[rev-vdW-DF2] the reaction CH3OH* → CH3* + OH* on Si-terminated ZrSi2(021) (axes c < a < b) (remark: not checked against measurements): surface reaction energy ΔE, each adsorbate in its own cell = -2.25 eV
[HSE06 ΔSCF on r2SCAN+rVV10 geometries] monoclinic HfO2(001) hydroxylated to 7.6 bridged OH groups/nm², C atom (in C5HF6O2; bonded to H and 2 C) of reacted hexafluoroacetylacetone (enol) (split into C5HF6O2 (on Hf) and H (on O)), 0.95 nm⁻² coverage (remark: not checked against measurements; other products may be lower): C 1s core-level shift relative to C bonded to H and 2 C in gas-phase Hhfac = -1.97 eV
[r2SCAN meta-GGA] amorphous indium-zinc oxide (1:2 In:Zn), O atom (bonded to 4 Zn; 2.97 Å from the defect) at an O vacancy holding one H (charge -1; as H on metal; the missing O was bonded to 2 In and 2 Zn; nearest metals Zn at 1.9 Å, In at 2.1 Å, Zn at 2.4 Å, In at 2.5 Å and Zn at 2.9 Å) (remark: such values missed their lab check; a learned potential made the glass; it may ionize in a larger cell; metals trap two of the electrons, and in HSE06 such forms are almost never as stable as charge +1; includes a lasting rearrangement of the glass): NQCC C_Q for ¹⁷O = 2.51 MHz, quadrupole asymmetry parameter η = 0.33
[r2SCAN meta-GGA] amorphous In-Zn oxide (In:Zn = 1:3), O atom (bonded to 1 In and 3 Zn; 2.83 Å from the defect) at interstitial H (charge -1; as H on metal; nearest metals Zn at 1.7 Å, Zn at 1.8 Å, Zn at 2.4 Å, Zn at 3.0 Å and Zn at 3.3 Å) (remark: not checked against measurements; a learned potential made the glass; it may ionize in a larger cell; usually not the lowest form at this charge; without the cell's charged background, about 0.2 eV higher per unit of positive charge; with the core hole its sign may differ): initial-state oxygen 1s core-electron binding energy minus its mean value in the film without defects = -0.55 eV, defect-induced initial-state shift in the O 1s binding energy of the same atom = -0.28 eV
[r2SCAN meta-GGA] complex of one oxygen vacancy and 2 hydrogen atoms near the interface of HfO2 on GaN(0001), a-HfO2/GaN(0001) Ga-face, interface 1, 0.8 Å into the a-HfO2 (remark: one site in one model; includes a wider rearrangement of the stack; a lower structure may be missing; not checked against measurements): reaction energy ΔE of passivation by atom exchange with H2 molecules, for a Fermi level in the middle of the GaN band gap (ΔE < 0 if exothermic) = -1.57 eV
[r2SCAN meta-GGA] diffusion of Pt along the (10-11)[1-210] symmetric tilt GB in hcp Ru (remark: this method missed its lab check): activation energy for migration of the Pt–vacancy pair on Ru sites along [1-210] = 2.08 eV, activation energy for migration of the Pt–vacancy pair on Ru sites along [10-1-2] = 2.68 eV
[DD-PBE0 on HSE06 geometries] ZrSiO4 (I41/amd), F on O's site next to a vacancy of Zr, charge 0, spin 1/2, about C1 symmetry, nucleus: Zr with 8 O at 1.98 to 2.41 Å, 2.41 Å from the atom with the most spin (remark: this charge is never the stable one; the isotropic part lacks core polarization): b(⁹¹Zr) (axial hf coupling, A∥ = a + 2b) = 0.27 MHz
[HSE06 hybrid DFT] V_N defect in the interface region of Si3N4 on GaN(1-100), 0.5 Å from interface 2 on the GaN side, at a site with 3 Ga and 1 Si nearest neighbours (remark: one site in one model; a metastable level; includes a wider rearrangement of the stack; not converged with the cell's size; this method missed its lab check; includes rebonding): position of the vertical +2 → +1 level above the top of the valence band of GaN = 2.73 eV, ionic relaxation energy in charge state +1 after a vertical transition from charge state +2 = 1.71 eV, offset ΔQ of the potential energy minima in the configuration coordinate diagram, +2/+1 = 11.2 amu^½ Å
[rev-vdW-DF2] N(CH3)2-precovered (3.9 nm⁻²), Si-terminated TaSi2(10-12) with adsorbed SiHCl2, 1.53 nm² of surface per periodic cell (remark: the layer rearranges into a higher form than its reference, and a lower one may exist): adsorbate net charge from Bader charge analysis = -0.59 e, work function change upon adsorption, ΔΦ = 0.52 eV, maximum harmonic vibrational wavenumber of the adsorbate = 2110 1/cm
[r2SCAN+rVV10] W(110) with a terrace F coverage of 0.9 nm⁻², etch step *WOF + *F → WOF2(g) (the W is an adatom, and takes F from the terrace), simulation cell with a 1.13 nm² cross-section parallel to the surface (remark: not checked against measurements; a higher saddle may lie on the way; a structure isn't fully relaxed; its electronic state is in doubt; the open-shell product is less sure): overall barrier height with desorption, max(Ej − Ei) for state j after state i = 5.42 eV
[RPBE] NZr (#225), [211] tensile deformation with full transverse and shear relaxation (remark: not checked against measurements): engineering tensile strain at peak stress = 15 %
[HSE06 hybrid DFT] 4H-CSi (#186), Be_Si-Sc_Si, 4H polytype, charge 0, spin 1/2, on the quasi-cubic site of Si and the quasi-cubic site of Si, about C1 symmetry, nucleus: Be with 4 C at 1.76 to 1.91 Å, part of the defect, 1.91 Å from the atom with the most spin: ⁹Be hyperfine tensor principal value of least absolute size = 1.06 MHz, ⁹Be hyperfine tensor principal value intermediate in absolute size = 2.80 MHz, principal hyperfine value of Be-9, largest in magnitude = -3.28 MHz
[r2SCAN molecular dynamics] AlSb (#216), primary knock-on antimony atom, E_PKA = 13.1 eV, single run, coordination 4 Al, 144-atom box, 0 K, recoil angle ≈3° to [111] and 68° to a PKA-to-neighbor bond vector, impact parameter b = 2.3 Å for Al 4.6 Å ahead: excess potential energy over the defect-free crystal at t = 79.61 fs = 8.57 eV, excess potential energy over the defect-free crystal at t = 113.7 fs = 9.37 eV, excess potential energy over the defect-free crystal at t = 172.14 fs = 11.18 eV, excess potential energy over the defect-free crystal at t = 254.92 fs = 10.93 eV, excess potential energy over the defect-free crystal at t = 386.4 fs = 9.12 eV, excess potential energy over the defect-free crystal at t = 576.32 fs = 9.56 eV
[r2SCAN meta-GGA] sapphire (Al2O3), C_O-Si_Al, charge state -3: O Bader charge averaged over 2 atoms located 3.0 Å from the center of the defect = -1.67 e, Bader partial charge q on one aluminum atom lying 3.0 Å from the defect center = 2.43 e, Bader partial charge q on one aluminum atom lying 3.2 Å from the defect center = 2.51 e, Bader partial charge q on one oxygen atom lying 3.6 Å from the defect center = -1.68 e
[RPBE on r2SCAN geometries] interstitially incorporated Li in amorphous ZrB2, largest interstitial voids as initial sites, relaxed, arithmetic mean over sites (remark: the same calculation in r2SCAN missed its lab check; a learned potential made the glass; single hops understate the barrier to diffusion): lowest barrier for a single hop = 1.73 eV, E_sol at the saddle point of the easiest hop, referenced to bulk Li = 2.05 eV
[GGA-PBEsol] low-cristobalite SiO2(101) (single-silanol coverage: 4.9 nm⁻²), band of the skeletal bend at CH bonded to two C and Ru (mixed with the bend of CH bonded to two C and Ru; skeletal bend at Ru bonded to five C and two O; the higher in wavenumber of 2 such; one mode per cell) at the reacting site before the step O-Ru(C5H5)* + H2O → O-Ru(OH)* + CpH (earlier: RuCp2 binds at O-H and loses Cp as CpH), cell covering 1.6 square nanometres (remark: not checked against measurements; rough, from few k-points): IR intensity per cell summed over both in-plane directions = 14 km/mol
[r2SCAN+rVV10] a shorted capacitor of polar (Pca21) Hf0.5Zr0.5O2 (001) between Si-ended CoSi2(001) electrodes, 8 cation planes thick, ordered alloy, fluorite-type CoSi2 strained to fit the film, abrupt single-domain model, polarization counted from cubic fluorite, with 1/2 H added for each outermost cation at its top interface, polarized toward the top interface (remark: not checked against measurements; the electrode is strained by up to 5.1%): electron barrier shift ΔΦe at the upper interface (nonstoichiometric minus stoichiometric) = -0.53 eV
[r2SCAN+rVV10//rev-vdW-DF2] Cl loss from adsorbed SiH3Cl to give SiH3* and Cl* on the Ni/Si termination of NiSi(111) after preadsorption of 8.6 CO/nm², 1.16 nm² of surface per periodic cell (remark: the same calculation in rev-vdW-DF2 missed its lab check on clean surfaces' barriers; the barrier may be too high, as the path starts above the reactants' lowest state; the surface itself rearranges; the layer rearranges into a higher form than its reference, and a lower one may exist; the clean surface was searched harder than the layer): transition-state destabilization relative to the clean surface, both energies referenced to the gas (positive = less stable) = 1.81 eV
[harmonic transition-state theory on rev-vdW-DF2] dissociation of adsorbed MoCl4 into adsorbed MoCl3 and Cl on NH-precovered Mo(110) (10.7 NH per nm²), 1.12 nm² of surface per periodic cell (remark: this method missed its lab check on clean surfaces' barriers; an adsorbed state may be short-lived; may be too fast, as any rise to the separated fragments isn't counted): log10 kf(200 °C) in s⁻¹ = 12.3, log10 kf(300 °C) in s⁻¹ = 12.3, log10 kf(400 °C) in s⁻¹ = 12.4
[HISS] beta-Ga2O3 (C2/m), Co on Ga's site, on the Ga site with 6 O neighbours at a mean 2.00 Å, net spin 2 μB at charge 0 and 3 μB at charge -1, in a metastable form at charge 0 (remark: a lower electronic state was found; the host also self-traps holes; from an extrapolated curve; such barriers missed their lab check, and real ones can be far lower): classical hole trapping barrier from configuration-coordinate potential energy curves, defect charge -1 before capture = 0.35 eV
[HSE06 hybrid DFT] antiferrodistortive O3SrTi, Ir_Ti, charge +1, spin 1, about C1 symmetry, nucleus: O with 1 Ti at 1.94 Å, 1 Ir at 1.98 Å and 2 Sr at 2.68 to 2.69 Å, 1.98 Å from the atom with the most spin (remark: some of the distortion may be the host's own): ¹⁷O HFC principal value Aii (lowest in magnitude) = 2.70 MHz, oxygen-17 hyperfine interaction tensor eigenvalue with the middle absolute value = 3.53 MHz, ¹⁷O HFC principal value Aii (greatest in magnitude) = -8.91 MHz, core-polarisation term of the isotropic ¹⁷O HFCC = 2.60 MHz
[harmonic transition-state theory on RPBE//rev-vdW-DF2] elementary step SiI* → I* + Si* on the Si-terminated Mo5Si3(110) slab (remark: an earlier saddle may be higher): log10 kf(200 °C) in s⁻¹ = 9.0, log10 kf(300 °C) in s⁻¹ = 9.7, log10 kf(400 °C) in s⁻¹ = 10.1, 300 °C reverse rate constant per site at unit coverages, log10(k/s⁻¹) = 7.6
[PBE0-D3(BJ)//ωB97X-D3(BJ)] gaseous Ni(EtCp)(CH3) (remark: the singlet is spin-contaminated, so the true gap may be twice this): singlet–triplet gap (ES − ET) = 37.6 kJ/mol
[r2SCAN+rVV10//rev-vdW-DF2] reaction Ir(MeCp)(cod)* → Ir(cod)* + (MeCp)* on Ir(111) precovered with 5.6 NH per nm², 1.61 nm² cell, cod: 1,5-cyclooctadiene (remark: the same calculation in rev-vdW-DF2 missed its lab check on clean surfaces' barriers; the layer has a lower arrangement that the search missed; the search may have missed a lower arrangement of the layer; DFT didn't follow the whole path; it binds differently on the clean surface; the clean surface's value is doubtful): transition-state destabilization relative to the clean surface, both energies referenced to the gas (positive = less stable) = 1.30 eV